Simulation summary

- PdSb4 [No. 14]: r²SCAN+rVV10 Fermi-level DOS projected onto Pd 4d orbitals (per eV per Pd atom) 0.27, Fermi-level DOS projected onto Sb 5s orbitals (per eV per Sb atom) 0.064, Fermi-level DOS projected onto Sb 5p orbitals (per eV per Sb atom) 0.29
- PtNi3Sc4 [No. 166]: r²SCAN Fermi-level DOS projected onto Sc 3d orbitals (per eV per Sc atom) 0.55, Fermi-level DOS projected onto Ni 3d orbitals (per eV per Ni atom) 0.53, Fermi-level DOS projected onto Pt 5d orbitals (per eV per Pt atom) 0.18
- Ni12GaGe3 [P4/mmm]: r²SCAN Fermi-level DOS projected onto Ni 3d orbitals (per eV per Ni atom) 0.70, Fermi-level DOS projected onto Ga 4s orbitals (per eV per Ga atom) 0.013, Fermi-level DOS projected onto Ga 4p orbitals (per eV per Ga atom) 0.048, Fermi-level DOS projected onto Ge 4s orbitals (per eV per Ge atom) 0.003, Fermi-level DOS projected onto Ge 4p orbitals (per eV per Ge atom) 0.063
- AlAuCa2 [No. 11]: r²SCAN Fermi-level DOS projected onto Ca 3d orbitals (per eV per Ca atom) 0.47, Fermi-level DOS projected onto Au 5d orbitals (per eV per Au atom) 0.084, Fermi-level DOS projected onto Al 3p orbitals (per eV per Al atom) 1.09
- IrRh4Cr3 [No. 139]: r²SCAN Fermi-level DOS projected onto Cr 3d orbitals (per eV per Cr atom) 0.75, Fermi-level DOS projected onto Rh 4d orbitals (per eV per Rh atom) 0.58, Fermi-level DOS projected onto Ir 5d orbitals (per eV per Ir atom) 0.71
- Mg23Y6 [No. 225]: r²SCAN Fermi-level DOS projected onto Y 4d orbitals (per eV per Y atom) 1.43
- ScRh3Al2 [P4/mmm]: r²SCAN Fermi-level DOS projected onto Sc 3d orbitals (per eV per Sc atom) 0.25, Fermi-level DOS projected onto Rh 4d orbitals (per eV per Rh atom) 0.29, Fermi-level DOS projected onto Al 3p orbitals (per eV per Al atom) 0.16
- Ba2Au6Si3 [P-62m]: r²SCAN Fermi-level DOS projected onto Ba 5d orbitals (per eV per Ba atom) 0.41, Fermi-level DOS projected onto Au 5d orbitals (per eV per Au atom) 0.10, Fermi-level DOS projected onto Si 3p orbitals (per eV per Si atom) 0.62
- RuMgSi2 [No. 63]: r²SCAN Fermi-level DOS projected onto Ru 4d orbitals (per eV per Ru atom) 0.35, Fermi-level DOS projected onto Si 3p orbitals (per eV per Si atom) 0.087
- Ir4Zr3 [No. 148]: r²SCAN Fermi-level DOS projected onto Zr 4d orbitals (per eV per Zr atom) 0.52, Fermi-level DOS projected onto Ir 5d orbitals (per eV per Ir atom) 0.55
- CuAl [Pm-3m]: r²SCAN Fermi-level DOS projected onto Cu 3d orbitals (per eV per Cu atom) 0.067, Fermi-level DOS projected onto Al 3p orbitals (per eV per Al atom) 0.12
- Pd8Ru [No. 139]: r²SCAN Fermi-level DOS projected onto Ru 4d orbitals (per eV per Ru atom) 0.64, Fermi-level DOS projected onto Pd 4d orbitals (per eV per Pd atom) 0.87
- GaInPd2Ca [No. 129]: r²SCAN Fermi-level DOS projected onto Ca 3d orbitals (per eV per Ca atom) 0.34, Fermi-level DOS projected onto Pd 4d orbitals (per eV per Pd atom) 0.25, Fermi-level DOS projected onto In 5s orbitals (per eV per In atom) 0.064, Fermi-level DOS projected onto In 5p orbitals (per eV per In atom) 0.56, Fermi-level DOS projected onto Ga 4s orbitals (per eV per Ga atom) 0.082, Fermi-level DOS projected onto Ga 4p orbitals (per eV per Ga atom) 0.53
- MgSc3N [No. 8]: r²SCAN Fermi-level DOS projected onto Sc 3d orbitals (per eV per Sc atom) 0.93, Fermi-level DOS projected onto N 2p orbitals (per eV per N atom) 0.047
- Au3P [Pmmn]: r²SCAN Fermi-level DOS projected onto Au 5d orbitals (per eV per Au atom) 0.091, Fermi-level DOS projected onto P 3p orbitals (per eV per P atom) 0.40
- InZn2Rh4Mg [No. 123]: r²SCAN Fermi-level DOS projected onto Rh 4d orbitals (per eV per Rh atom) 0.55, Fermi-level DOS projected onto Zn 3d orbitals (per eV per Zn atom) 0.016, Fermi-level DOS projected onto In 5s orbitals (per eV per In atom) 0.045, Fermi-level DOS projected onto In 5p orbitals (per eV per In atom) 0.21
- Ni6MoTi [No. 25]: r²SCAN Fermi-level DOS projected onto Ti 3d orbitals (per eV per Ti atom) 0.52, Fermi-level DOS projected onto Mo 4d orbitals (per eV per Mo atom) 1.15, Fermi-level DOS projected onto Ni 3d orbitals (per eV per Ni atom) 0.61
- RuCo4Hf [No. 216]: r²SCAN Fermi-level DOS projected onto Hf 5d orbitals (per eV per Hf atom) 0.81, Fermi-level DOS projected onto Co 3d orbitals (per eV per Co atom) 0.89, Fermi-level DOS projected onto Ru 4d orbitals (per eV per Ru atom) 0.98
- Zr4NiCu [Cmmm]: r²SCAN Fermi-level DOS projected onto Zr 4d orbitals (per eV per Zr atom) 0.51, Fermi-level DOS projected onto Ni 3d orbitals (per eV per Ni atom) 0.56, Fermi-level DOS projected onto Cu 3d orbitals (per eV per Cu atom) 0.074
- NbZr2S6 [No. 12]: r²SCAN+rVV10 Fermi-level DOS projected onto Zr 4d orbitals (per eV per Zr atom) 0.35, Fermi-level DOS projected onto Nb 4d orbitals (per eV per Nb atom) 1.33, Fermi-level DOS projected onto S 3p orbitals (per eV per S atom) 0.12
- Y4SiTe3 [No. 65]: r²SCAN+rVV10 Fermi-level DOS projected onto Y 4d orbitals (per eV per Y atom) 0.65, Fermi-level DOS projected onto Si 3p orbitals (per eV per Si atom) 0.090, Fermi-level DOS projected onto Te 5s orbitals (per eV per Te atom) 0.004, Fermi-level DOS projected onto Te 5p orbitals (per eV per Te atom) 0.077
- Bi3Ba7O2 [No. 139]: r²SCAN+rVV10 Fermi-level DOS projected onto Ba 5d orbitals (per eV per Ba atom) 0.58, Fermi-level DOS projected onto Bi 6s orbitals (per eV per Bi atom) 0.008, Fermi-level DOS projected onto Bi 6p orbitals (per eV per Bi atom) 0.067, Fermi-level DOS projected onto O 2p orbitals (per eV per O atom) 0.008
- Hf2MoZn2 [Cmmm]: r²SCAN Fermi-level DOS projected onto Hf 5d orbitals (per eV per Hf atom) 0.82, Fermi-level DOS projected onto Mo 4d orbitals (per eV per Mo atom) 0.84, Fermi-level DOS projected onto Zn 3d orbitals (per eV per Zn atom) 0.016
- ordered ThSb0.5As0.25P0.25 [No. 10]: r²SCAN+rVV10 Fermi-level DOS projected onto Th 6d orbitals (per eV per Th atom) 0.48, Fermi-level DOS projected onto Th 5f orbitals (per eV per Th atom) 0.24, Fermi-level DOS projected onto Sb 5s orbitals (per eV per Sb atom) 0.002, Fermi-level DOS projected onto Sb 5p orbitals (per eV per Sb atom) 0.083, Fermi-level DOS projected onto As 4s orbitals (per eV per As atom) 0.003, Fermi-level DOS projected onto As 4p orbitals (per eV per As atom) 0.048
- Co3MgP2 [No. 12]: r²SCAN Fermi-level DOS projected onto Co 3d orbitals (per eV per Co atom) 0.66, Fermi-level DOS projected onto P 3p orbitals (per eV per P atom) 0.18
- Sc4P3S [No. 65]: r²SCAN Fermi-level DOS projected onto Sc 3d orbitals (per eV per Sc atom) 0.35, Fermi-level DOS projected onto P 3p orbitals (per eV per P atom) 0.060, Fermi-level DOS projected onto S 3p orbitals (per eV per S atom) 0.044
- SnGa5Ag [No. 123]: r²SCAN Fermi-level DOS projected onto Ag 4d orbitals (per eV per Ag atom) 0.090, Fermi-level DOS projected onto Ga 4s orbitals (per eV per Ga atom) 0.14, Fermi-level DOS projected onto Ga 4p orbitals (per eV per Ga atom) 0.30, Fermi-level DOS projected onto Sn 5s orbitals (per eV per Sn atom) 0.10, Fermi-level DOS projected onto Sn 5p orbitals (per eV per Sn atom) 0.40
- HfAu6Zn6 [P6/mmm]: r²SCAN Fermi-level DOS projected onto Hf 5d orbitals (per eV per Hf atom) 0.73, Fermi-level DOS projected onto Au 5d orbitals (per eV per Au atom) 0.053, Fermi-level DOS projected onto Zn 3d orbitals (per eV per Zn atom) 0.004
- RuCaSi [No. 129]: r²SCAN Fermi-level DOS projected onto Ca 3d orbitals (per eV per Ca atom) 0.17, Fermi-level DOS projected onto Ru 4d orbitals (per eV per Ru atom) 0.37, Fermi-level DOS projected onto Si 3p orbitals (per eV per Si atom) 0.28
- CuPd9Hf2 [No. 123]: r²SCAN Fermi-level DOS projected onto Hf 5d orbitals (per eV per Hf atom) 0.24, Fermi-level DOS projected onto Pd 4d orbitals (per eV per Pd atom) 0.47, Fermi-level DOS projected onto Cu 3d orbitals (per eV per Cu atom) 0.26
- La5Si2C2 [No. 55]: r²SCAN Fermi-level DOS projected onto La 5d orbitals (per eV per La atom) 0.17, Fermi-level DOS projected onto La 4f orbitals (per eV per La atom) 0.029, Fermi-level DOS projected onto Si 3p orbitals (per eV per Si atom) 0.084, Fermi-level DOS projected onto C 2p orbitals (per eV per C atom) 0.046
- V2W4Al3C3 [C2/c]: r²SCAN Fermi-level DOS projected onto V 3d orbitals (per eV per V atom) 1.58, Fermi-level DOS projected onto W 5d orbitals (per eV per W atom) 0.98, Fermi-level DOS projected onto Al 3p orbitals (per eV per Al atom) 0.11, Fermi-level DOS projected onto C 2p orbitals (per eV per C atom) 0.063